Calculated properties

Q: What does r2SCAN ΔSCF on r2SCAN+rVV10 geometries give for an In atom (in C2H6In; bonded to 2 C, and to O of the surface) of reacted InMe3 (split into C2H7InO (with OH from the slab, with no bond to the surface) and CH3 (on Si)) on Si(111), with one OH on each top Si atom (coverage 0.87 per nm²) (remark: not checked against measurements; an idealized termination; other products may be lower; less sure, as electrons probably drifted into a level that the hole pulls down)?
A: The In 3d5/2 BE shift (ref. In with 3 C neighbors in InMe3 gas) is -0.30 eV and the indium 3d5/2 core-level shift, final-state component, relative to In bonded to 3 C in gaseous trimethylindium (TMIn) is -1.16 eV.

Task: estimate the HSE06 ΔSCF on r2SCAN+rVV10 geometries result for an F atom (in FXe; bonded to Xe) of reacted XeF2 (split into FXe (on O) and F (on Zn)) on wurtzite ZnO(10$\bar{1}$0) fluorinated to 11.9 F/nm² (surface coverage 0.75 nm⁻²) (remark: its lab check passed, but had no case like this; the surface is metastable, as it has a lower form; other products may be lower; less sure, as electrons probably drifted into a level that the hole pulls down).
Answer: F 1s core ionization energy (relative to the vacuum level of the surface with no adsorbate, calibrated using one experimental peak) 690.12 eV

Task: estimate the binary-encounter-Bethe (BEB) theory on G0W0 levels//ωB97X-D3(BJ) result for gaseous S2 (name: disulfur) (remark: not checked against measurements).
Answer: electron-impact ionisation rate coefficient for Maxwellian electrons at kT = 2 eV 2.7e-16 m³/s, electron-impact ionisation rate coefficient for Maxwellian electrons at kT = 3 eV 2.1e-15 m³/s, electron-impact ionisation rate coefficient for Maxwellian electrons at kT = 5 eV 1.2e-14 m³/s and electron-impact ionisation rate coefficient for Maxwellian electrons at kT = 10 eV 5.9e-14 m³/s

Task: estimate the B3LYP-D4/C-PCM result for the transition state in the aqueous oxidation of the Ge-Si bond of GeH(SiH3)2-SiH3 (a cluster model of SiGe) by H2O2 with HCl (3 further explicit waters, etchant at 1 mol/L, its parts already together, one-step oxidation; at this point: Ge-O forms, Si-O forms, Ge-Si breaks, O-O breaks and 2 H transfers).
Answer: Ge(central)–Si(leaving) bond length 2.516 angstrom, imaginary frequency (absolute value) 546 cm-1, incipient Ge–O bond length 2.659 angstrom and angle between the incoming and leaving groups at the reaction center 41 °

Q: What does LAK on r2SCAN geometries give for ZnSe (space group F-43m) doped with N to 1.4×10²¹ cm⁻³ (6.25% substitution of Se) (periodic charge-neutral doping, pristine r2SCAN lattice constants, SOC not included) (remark: not checked against measurements)?
A: The ratio of doped to pristine band group velocity at the Fermi level, with supercell folding corrected for is 0.93, the retained spectral weight (unfolded band, Fermi surface) is 92 %, the N character of the band at the Fermi surface is 6.0 % and the projected weight of the undoped band on the atom to be replaced, at the Fermi surface is 4.8 %.

Q: What does HSE06 give for a N$_\text{O}$-Y$_\text{Zr}$ pair in HfZrO$_{4}$ [Pc] (polar orthorhombic phase, Hf and Zr in alternate (001) planes, charge +1, spin 1/2, on the O site with 2 Hf and 1 Zr at a mean 2.11 Å, about C1 symmetry, nucleus: O with 2 Hf at 2.06 to 2.24 Å, 1 Zr at 2.15 Å and 1 Y at 2.34 Å, 2.77 Å from the atom with the most spin)?
A: The isotropic ¹⁷O hyperfine constant A$_{iso}$ is -2.92 MHz, the ¹⁷O anisotropic HFCC A$_{aniso}$ (A∥ = A$_{iso}$ + 2A_aniso) is -1.99 MHz, the e²qQ/h for ¹⁷O is 1.28 MHz, the nuclear quadrupole coupling asymmetry η is 0.84, the net unpaired spin inside the atomic Voronoi polyhedron is 0.009 electrons and the net p-electron spin within the atom's projector augmented-wave sphere is 0.008 electrons.

Q: What does r2SCAN+rVV10 give for the etch step (*O)2Si(OH)2 + HF(g) + H2O(g) → (*O)SiF(OH)2 + *OH + H2O(g) (HF breaking the Si-O back bond, with H2O as the proton's relay) on amorphous SiO2 with 4.1 OH per nm² (at a site where one Si atom starts bonded to O at 1.60, O at 1.63, O at 1.64, O at 1.64 Å, 1.45 nm² cell) (remark: this method missed its lab check on barriers; a better way to the gas may need less; one patch of a glass that a learned potential made; one site of one small amorphous model; the surface is metastable, as it has a lower form)?
A: The largest cumulative energy rise from any state to a later one on the reaction and desorption pathway is 0.83 eV.

Q: What does r²SCAN give for V_O–H complex near the a-HfO$_{2}$/a-Al$_{2}$O$_{3}$ interface (0.1 angstroms inside the Al$_{2}$O$_{3}$ (amorphous) from interface 1) (remark: one site in one model; a metastable level in HSE06; the passivant doesn't stay bonded at the defect; the same calculation in HSE06 missed its lab check)?
A: The E$_{t}$ − E$_{v}$ (+2/+1), a-HfO$_{2}$ is 1.22 eV.

Task: estimate the DD-PBE0 on HSE06 geometries result for an Y$_\text{Ge}$ center in rutile GeO$_{2}$ (charge +1, spin 1, about C2v symmetry, nucleus: Ge with 6 O at 1.83 to 1.98 Å, 1.98 Å from the atom with the most spin, mean of 2 alike).
Answer: germanium-73 quadrupole coupling constant (QCC) 19.1 MHz and net unpaired spin inside the atomic Voronoi polyhedron -0.008 electrons

Task: estimate the r2SCAN+rVV10 result for H-saturated diamond(100)-(2×1) (one H per dimer atom) bearing 3.0 adsorbed HF per nm² (A = 1.01 nm² per surface cell) (remark: a rebuilt layer, which a real surface needn't reach).
Answer: q_H from Bader charge analysis, averaged over added H with 1 F in the first coordination shell 0.75 e and average H–F distance for added H with 1 bonded F neighbours 0.946 angstrom

Task: estimate the r²SCAN result for an O atom (bonded to 3 Ga; 2.66 Å from the defect) at an O vacancy (charge 0; the missing O was bonded to 4 Ga; nearest metals Ga at 1.2 Å, Ga at 1.7 Å, Ga at 2.2 Å, Ga at 2.5 Å and Ga at 3.5 Å) in glassy Ga$_{2}$O$_{3}$ (remark: such values missed their lab check; a learned potential made the glass).
Answer: nuclear quadrupole coupling constant C_Q of ¹⁷O 6.03 MHz and asymmetry parameter of the nuclear quadrupole interaction 0.52

Task: estimate the HSE06 result for a Pd$_\text{Mg}$ center in rock-salt MgO (spin-polarized, total moment 1 μB at charge state -1 and 0 μB at charge state -2) (remark: such barriers missed their lab check, and real ones can be far lower).
Answer: classical barrier for electron capture at charge state -1 (configuration-coordinate diagram) 0.09 eV and Marcus barrier for conduction-band electron capture by the -1 charge state 0.09 eV

Task: estimate the RPBE//rev-vdW-DF2 result for the reaction Al(CH3CH(CH2)CH3)I2* → Al(CH3CH(CH2)CH3)I* + I* on Al/Cu-terminated η2-CuAl(001) (axes b < c < a) (remark: no saddle was found on the path).
Answer: energy barrier of the proposed pathway from the adsorbed reactant 0.27 eV and apparent activation energy along the proposed path, relative to the reactant in the gas phase -0.88 eV

Q: What does optB88-vdW//rev-vdW-DF2 give for cyclo[CH(SiH)CHCHCHCH]* -> cyclo[CH(Si)CHCHCHCH]* + H* on Si-terminated Mo$_{5}$Si$_{3}$(110) (remark: not checked against measurements)?
A: The energy of reaction with all species adsorbed separately is -0.16 eV.

Task: estimate the ωB97M-V//ωB97X-D3(BJ) result for the protolysis reaction PtCl2(CO)2(g) + (CH3)2NNH2(g) → Pt(CH3N(CH3)NH)Cl(CO)2(g) + HCl(g) (remark: this method missed its lab check on transition metals' reaction enthalpies).
Answer: ΔH$_{rxn}$ at 298 K 49.4 kJ mol⁻¹, Gibbs free energy change for the reaction at 100 °C and 1 bar 61.0 kJ mol⁻¹, Gibbs free energy change for the reaction at 200 °C and 1 bar 64.6 kJ mol⁻¹, Gibbs free energy change for the reaction at 300 °C and 1 bar 68.1 kJ mol⁻¹ and Gibbs free energy change for the reaction at 400 °C and 1 bar 71.6 kJ mol⁻¹

Q: What does ωB97X-D3(BJ) give for AlH(CH$_{3}$)$_{2}$ + TiCl$_{4}$ → AlH(CH$_{3}$)Cl + Ti(CH$_{3}$)Cl$_{3}$ (gas-phase ligand exchange)?
A: The length of the newly formed Al–Cl bond in the first product is 2.10 angstrom, the MBO of the newly formed Al–Cl bond in product 1 is 1.16, the Hirshfeld stockholder charge on the first product's aluminum atom is 0.55 e, the Ti–C internuclear separation for the new bond in the second-listed product is 2.01 angstrom, the Mayer bond order (MBO) of the newly formed Ti–C bond in the second product is 1.20 and the q(Ti) (Hirshfeld, second product) is 0.45 e.

Q: What does HSE06 give for Cu on Ge's site in diamond-cubic Ge [Fd-3m] (at the measured lattice, charge -1, spin 1, about C3v symmetry, nucleus: Ge with 4 Ge at 2.45 Å, 6.2 Å from the atom with the most spin, mean of 3 alike) (remark: the ground state is unsure; probably depends on the cell's size; sensitive to the k-mesh)?
A: The net unpaired spin inside the atomic Voronoi polyhedron is 0.019 electrons, the net s-electron spin within the atom's projector augmented-wave sphere is 0.001 electrons and the net p-electron spin within the atom's projector augmented-wave sphere is 0.012 electrons.

Task: estimate the r²SCAN result for nickel at the coincidence-lattice interface between the (001) faces of Cu and TiN (Γ = 1/0.83 atoms/nm², 13:9 interface supercell, twisted by 33.7°, TiN lattice strained 1.5% and 1.5%) (remark: not checked against measurements; an idealized interface, with no sites tried inside the TiN).
Answer: E$_{seg}$^FS, solute from a bulk substitutional site in Cu to the TiN fracture surface (negative = binding) 1.41 eV

Q: What does PBEsol give for tetragonal P42/nmc Hf$_{0.25}$Zr$_{0.75}$O$_{2}$ with La substituting 12.5% of the cation sites and charge-compensating vacancies on 3.12% of the O sites (zero pressure, one Zr$_{21}$Hf$_{7}$La$_{4}$O$_{62}$ SQS) (remark: the same calculation in r2SCAN+rVV10 missed its lab check; the polar phase is strongly distorted; the tetragonal cell is distorted, and is tetragonal only on average)?
A: The energy relative to the polar orthorhombic Pca2_1 phase is -30.8 meV per formula unit.

Task: estimate the r2SCAN+rVV10 result for a Sn atom (in C2H7OSn; bonded to O and 2 C, and to O of the surface) of the adsorbed product of the step O-SnMe3* + H2O → O-SnMe2(OH)* + CH4 (earlier: SnMe4 binds at O-H and loses Me as CH4) on amorphous InGaZnO4 with 6.9 OH per nm² (coverage 0.86 per nm²) (remark: one small patch, and a learned potential made the glass; the surface is metastable, as it has a lower form; the product may have lower forms).
Answer: bonded Sn–O distance 1.98 angstrom, shortest Sn–C bond 2.12 angstrom, longest Sn–C bond 2.13 angstrom, adsorbate–surface Sn–O bond length 2.03 angstrom and vertical offset Δz from the highest non-H atom of the pre-adsorption surface 0.5 angstrom

Task: estimate the HISS result for an S-vacancy–2H complex near the interface of an amorphous Al$_{2}$O$_{3}$ overlayer on monolayer MoS$_{2}$ (at a depth of 1.5 Å in single-layer MoS$_{2}$ from interface 1) (remark: one site in one model; not checked against measurements).
Answer: energy required to remove 2 H as free atoms, with the charge staying at +1 7.60 eV, energy required to remove 2 H as free atoms, with the charge staying at 0 6.63 eV, binding energy (positive if bound) relative to 2 free H atoms (Fermi level at the VBM of monolayer MoS2) 8.17 eV, binding energy (positive if bound) relative to 2 free H atoms (Fermi level at mid-gap of monolayer MoS2) 6.63 eV and binding energy (positive if bound) relative to 2 free H atoms (Fermi level at the CBM of monolayer MoS2) 5.45 eV

Q: What does r²SCAN give for Br at a vacancy trap on the Co sublattice of CoSi [P2$_{1}$3] (Br with 7 Si and 6 Co neighbors) (remark: rough, from a coarse k-mesh)?
A: The defect relaxation volume is 14.8 Å3.

Q: What does r2SCAN+rVV10 give for a shorted capacitor of polar (Pca21) ZrO2 (111) between Ru(0001) electrodes (6 cation planes thick, hcp Ru strained to fit the film, abrupt single-domain model, polarization counted from cubic fluorite, with 1/2 O removed for each outermost cation at its top interface, polarized away from the top interface) (remark: not checked against measurements)?
A: The E$_{z}$ in the film (+z along the out-of-plane polarization) is 2.7 MV/cm.

Q: What does PBEsol ΔSCF on HSE06 geometries give for a Si atom (bonded to 4 C at 1.84 to 1.88 Å; bonded to the added C; 5.8 Å into the 4H-SiC from the interface at the Si face (0001) of 4H-SiC) at interstitial C (charge +1; spin moment 1 μB; 6.8 Å into the 4H-SiC from the interface at the Si face (0001) of 4H-SiC) in a stack of 4H-SiC/SiO$_{2}$ heterostructure formed on the polar faces (remark: atoms' shifts narrowly missed their lab check; one small model of the interface; the frozen core made Si's shifts 12% too large in test molecules)?
A: The ΔE$_{B}$^initial(Si 2p) vs. the same atom without the defect is 0.53 eV and the ΔE$_{B}$^final(Si 2p), screening term only, vs. the same atom without the defect is -0.10 eV.